Calculated properties

formula & case & theory & remark & result \\
\hline
protonolysis reaction SiH$_{3}$N(CH$_{3}$)$_{2}$(g) + CH$_{3}$CH$_{2}$OH(g) → SiH$_{3}$OCH$_{2}$CH$_{3}$(g) + HN(CH$_{3}$)$_{2}$(g) & - & transition-state theory with Eckart tunneling on PBE0-D3(BJ)//ωB97X-D3(BJ) & the same calculation in ωB97M-V missed its lab check on rates & log10 of the bimolecular rate constant in cm³/(molecule·s) at 100 °C (high-pressure limit) -21.7; log10 of the bimolecular rate constant in cm³/(molecule·s) at 200 °C (high-pressure limit) -20.4; log10 of the bimolecular rate constant in cm³/(molecule·s) at 300 °C (high-pressure limit) -19.5; log10 of the bimolecular rate constant in cm³/(molecule·s) at 400 °C (high-pressure limit) -18.9 \\
the gas-phase protolysis SiHCl2OCH3 + CH3OH → SiHCl(OCH3)2 + HCl & - & transition-state theory with Eckart tunneling on ωB97M-V//ωB97X-D3(BJ) & this method missed its lab check on rates; part of the path wasn't followed, so the barrier may be higher & log10 of the bimolecular rate constant in cm³/(molecule·s) at 100 °C (high-pressure limit) -21.6; log10 of the bimolecular rate constant in cm³/(molecule·s) at 200 °C (high-pressure limit) -20.1; log10 of the bimolecular rate constant in cm³/(molecule·s) at 300 °C (high-pressure limit) -19.2; log10 of the bimolecular rate constant in cm³/(molecule·s) at 400 °C (high-pressure limit) -18.5 \\
insertion reaction RuOF$_{4}$ + SiF$_{2}$ → RuO(SiF$_{3}$)F$_{3}$ in the gas phase & - & transition-state theory with Eckart tunneling on PBE0-D3(BJ)//ωB97X-D3(BJ) (ωB97X-V for some structures) & the same calculation in ωB97M-V missed its lab check on rates; overstated, as the saddle lies below the reactants; may be far slower at low pressure & log10 of the bimolecular rate constant in cm³/(molecule·s) at 100 °C (high-pressure limit) -13.4; log10 of the bimolecular rate constant in cm³/(molecule·s) at 200 °C (high-pressure limit) -13.5; log10 of the bimolecular rate constant in cm³/(molecule·s) at 300 °C (high-pressure limit) -13.6; log10 of the bimolecular rate constant in cm³/(molecule·s) at 400 °C (high-pressure limit) -13.6 \\
gas-phase reaction Ru(acac)2(CO) + SiH3OH → RuH(OSiH3)(acac)2(CO) & second reactant: a molecular model of a lone silanol, in its smallest model; surface modeled: silica; acac: acetylacetonate & transition-state theory with Eckart tunneling on ωB97M-V//ωB97X-D3(BJ) & not checked against measurements & log10 of the bimolecular rate constant in cm³/(molecule·s) at 100 °C (high-pressure limit) -32.7; log10 of the bimolecular rate constant in cm³/(molecule·s) at 200 °C (high-pressure limit) -29.1; log10 of the bimolecular rate constant in cm³/(molecule·s) at 300 °C (high-pressure limit) -26.6; log10 of the bimolecular rate constant in cm³/(molecule·s) at 400 °C (high-pressure limit) -24.9 \\
the gas-phase ligand exchange Ru(acac)2(CO)2 + AlCl3 → Ru(acac)Cl(CO)2 + Al(acac)Cl2 & acac: acetylacetonate & transition-state theory with Eckart tunneling on r2SCAN-D4//ωB97X-D3(BJ) (ωB97X-V for some structures) & not checked against measurements; in ωB97M-V at 300 °C it's limited by collisions, so only an upper bound; overstated, as the saddle lies below the reactants & log10 of the bimolecular rate constant in cm³/(molecule·s) at 100 °C (high-pressure limit) -9.6; log10 of the bimolecular rate constant in cm³/(molecule·s) at 200 °C (high-pressure limit) -9.6; log10 of the bimolecular rate constant in cm³/(molecule·s) at 300 °C (high-pressure limit) -9.6; log10 of the bimolecular rate constant in cm³/(molecule·s) at 400 °C (high-pressure limit) -9.7 \\
protonolysis reaction Sn(CH$_{3}$)$_{4}$(g) + HCOOH(g) → Sn(HCOO)(CH$_{3}$)$_{3}$(g) + CH$_{4}$(g) & - & transition-state theory with Eckart tunneling on r2SCAN-D4//ωB97X-D3(BJ) & the same calculation in ωB97M-V missed its lab check on rates & log10 of the bimolecular rate constant in cm³/(molecule·s) at 100 °C (high-pressure limit) -25.2; log10 of the bimolecular rate constant in cm³/(molecule·s) at 200 °C (high-pressure limit) -22.9; log10 of the bimolecular rate constant in cm³/(molecule·s) at 300 °C (high-pressure limit) -21.3; log10 of the bimolecular rate constant in cm³/(molecule·s) at 400 °C (high-pressure limit) -20.2 \\
gas-phase protolysis NiCp2 + CH3C(O)OH → Ni(CH3C(O)O)Cp + CpH & - & transition-state theory with Eckart tunneling on PBE0-D3(BJ)//ωB97X-D3(BJ) & the same calculation in ωB97M-V missed its lab check on rates & log10 of the bimolecular rate constant in cm³/(molecule·s) at 100 °C (high-pressure limit) -21.5; log10 of the bimolecular rate constant in cm³/(molecule·s) at 200 °C (high-pressure limit) -19.9; log10 of the bimolecular rate constant in cm³/(molecule·s) at 300 °C (high-pressure limit) -18.8; log10 of the bimolecular rate constant in cm³/(molecule·s) at 400 °C (high-pressure limit) -18.0 \\
gas-phase addition MoO$_{2}$(acac)2 + NH$_{3}$ → Mo(NH$_{2}$O)(acac)2(OH) & acac: acetylacetonate & transition-state theory with Eckart tunneling on PW6B95-D3(BJ)//ωB97X-D3(BJ) & not checked against measurements; needs a change of spin, so may be far slower; may be far slower at low pressure; a path in another spin may be far faster & log10 of the HPL rate coefficient (cm³ molecule⁻¹ s⁻¹) on the triplet PES at 100 °C -52.3; log10 of the HPL rate coefficient (cm³ molecule⁻¹ s⁻¹) on the triplet PES at 200 °C -44.1; log10 of the HPL rate coefficient (cm³ molecule⁻¹ s⁻¹) on the triplet PES at 300 °C -38.7; log10 of the HPL rate coefficient (cm³ molecule⁻¹ s⁻¹) on the triplet PES at 400 °C -34.9 \\